DFT results

ordered Mg₂Sn₀.₅Si₀.₅ (P4/mmm) by r²SCAN -> Vzz at the Mg nucleus -0.03 ×10²¹ V/m², asymmetry parameter of the electric field gradient at Mg 0.38, absolute value of the nuclear quadrupole coupling constant of magnesium 0.146 MHz, highest nuclear quadrupole resonance frequency of magnesium 0.043 MHz, Vzz at the Sn nucleus 3.45 ×10²¹ V/m², asymmetry parameter of the electric field gradient at Sn 0.00